First-principles data

Calculations on PtSbSe [Pmn2_1, #31] with PBEsol yield a volume of 22 Å3/atom. Calculations on Fe8Co2Ni5Pt [Fmm2, #42] (close pair) with r2SCAN+rVV10 yield a D(E) averaged from about 0.4 eV below to about 0.4 eV above EF of 0.734 states/eV per atom, a near-EF spin polarization of -63.33 %, a net μ_spin per cell of 60.98 Bohr magnetons and a maximum site-projected spin moment of 3.081 Bohr magnetons. Calculations on SrPd4Ag [F-43m] with HSE06 yield a D(E) averaged from about 0.4 eV below to about 0.4 eV above EF of 0.457 states/eV per atom. Calculations on Se substituting for Bi in MgAgBi [P4/nmm] (1 in 8) with LDA (remark: doubtful: it includes the strain energy of another functional's geometry) yield a substitution energy of -0.4 eV.